Computed values

We ran r²SCAN on the coherent (111) twin boundary in boron nitride (#216) (rotation twin, hole density of 2×10²⁰ /cm³ in the valence band) and found that its normal displacement across the fault (positive for expansion) is 0.019 Å.

When the intrinsic (111) stacking fault in a random A1-type Ir0.5Rh0.5 solid solution (unsegregated) is calculated with r²SCAN (remark: rough), the increase in separation across the fault, along the fault normal is -0.01 Å.

We ran r²SCAN on the (111) intrinsic stacking fault in aluminum antimonide (#216) (free-hole density of 2×10²⁰ /cm³) and found that its normal displacement across the fault (positive for expansion) is 0.05 Å.

When the shifted antiphase boundary on (110) in AlAs (F-43m) (after sliding sideways from the ideal structure) is calculated with r²SCAN, the normal displacement across the fault (positive for expansion) is 0.291 Å.

We ran r²SCAN on the coherent twin boundary on (111) in Al (Fm-3m) (under 3% tensile strain along the plane's normal, counting the work against that constant stress) (remark: rough) and found that its normal displacement across the fault (positive for expansion) is 0.02 Å.

When the (111) intrinsic stacking fault in cadmium telluride (#216) is calculated with r²SCAN, the normal displacement across the fault (positive for expansion) is 0.021 Å and the fault-induced potential step ΔV (electron potential energy), crossing towards the cation face is 0.015 eV.

When the intrinsic stacking fault on (111) in C (Fd-3m) (under 2% tensile biaxial strain in the plane) is calculated with r²SCAN, the normal displacement across the fault (positive for expansion) is 0.064 Å.

When the (110) antiphase boundary in zinc telluride (#216) (after a lateral shift from the ideal structure, 2% in-plane biaxial compressive strain) is calculated with r²SCAN, the normal displacement across the fault (positive for expansion) is 0.131 Å.

We ran r²SCAN on the complex stacking fault on (111) in Cu3Au (Pm-3m) (with a shift of 1/6[11-2]) (remark: rough) and found that its normal displacement across the fault (positive for expansion) is 0.04 Å.

We ran r²SCAN on the (111) intrinsic stacking fault in boron arsenide (#216) (compressed by 3% perpendicular to the plane, with the work term for that constant stress included) and found that its normal displacement across the fault (positive for expansion) is 0.06 Å and its fault-induced potential step ΔV (electron potential energy), crossing towards the cation face is -0.083 eV.

We ran r²SCAN on the (111) intrinsic stacking fault in gallium arsenide (#216) (compressed by 3% perpendicular to the plane, with the work term for that constant stress included) and found that its normal displacement across the fault (positive for expansion) is 0.048 Å and its fault-induced potential step ΔV (electron potential energy), crossing towards the cation face is -0.001 eV.

We ran r²SCAN on an intrinsic (111) stacking fault in compositionally disordered zinc-blende Zn0.5Cd0.5Se (unsegregated) and found that its increase in separation across the fault, along the fault normal is 0.01 Å.

We ran r²SCAN on the coherent twin boundary on (111) in Pd (Fm-3m) (under 2% tensile biaxial strain in the plane) (remark: rough) and found that its normal displacement across the fault (positive for expansion) is 0.02 Å.

When the (0001) I1 intrinsic stacking fault in aluminum nitride (#186) (free-electron density of 10×10²⁰ /cm³) is calculated with r²SCAN, the normal displacement across the fault (positive for expansion) is -0.001 Å.

We ran r²SCAN on a random substitutional bcc W0.833Re0.167 alloy at the midpoint of the (110) GSFE curve for slip vector 1/2[1-11] (unsegregated) (remark: rough) and found that its increase in separation across the fault, along the fault normal is 0.17 Å.

We ran r²SCAN on the extrinsic (extra-plane) stacking fault on (111) in gallium phosphide (#216) and found that its normal displacement across the fault (positive for expansion) is 0.031 Å and its fault-induced potential step ΔV (electron potential energy), crossing towards the cation face is -0.010 eV.